{"formula": "wurtzite AlN", "sg": "P63mc", "case": "Pd on Al's site, charge +2, spin 1/2, about Cs symmetry, nucleus: N with 3 Al at 1.90 to 1.95 Å and 1 Pd at 1.98 Å, 1.98 Å from the atom with the most spin, mean of 2 alike", "xc": "DFT-HSE06", "isotropic ¹⁴N hfcc [MHz]": 12.4, "dipolar hyperfine coupling T of ¹⁴N (A∥ = A_iso + 2T) [MHz]": 14.0, "¹⁴N quadrupole coupling constant e²qQ/h [MHz]": 4.03, "asymmetry parameter η": 0.24, "net unpaired spin inside the atomic Voronoi polyhedron [electrons]": 0.257, "integrated s spin density inside the atomic PAW sphere [electrons]": 0.007}
{"formula": "wurtzite GaN", "sg": "P63mc", "case": "Li on Ga's site next to Mg on Ga's site, charge -1, spin 1, about Cs symmetry, nucleus: N with 2 Ga at 1.92 Å, 1 Mg at 2.04 Å and 1 Li at 2.19 Å, with the most spin", "xc": "DD-PBE0 on HSE06 geometries", "isotropic ¹⁴N hfcc [MHz]": 10.9, "dipolar hyperfine coupling T of ¹⁴N (A∥ = A_iso + 2T) [MHz]": 17.5, "¹⁴N quadrupole coupling constant e²qQ/h [MHz]": 4.87, "net unpaired spin inside the atomic Voronoi polyhedron [electrons]": 0.775}